First-principles data

Formula & System & Method & Remark & ²H QCC (C_Q) [MHz] & η$_{Q}$ \\
\hline
amorphous InGaZnO$_{4}$ (a-InGaZnO$_{4}$) & H atom (neighbours In at 1.83 Å (which has 5 O), Zn at 2.02 Å (4 O), In at 2.17 Å (4 O); nearest O at 2.31 and 2.62 Å) at interstitial H (charge -1; as H on metal; nearest metals In at 1.8 Å, Zn at 2.0 Å, In at 2.2 Å, In at 2.7 Å and Zn at 2.8 Å) & DFT-r2SCAN & such values missed their lab check, which had only other elements; a learned potential made the glass; usually not the lowest form at this charge & 0.050 & 0.28 \\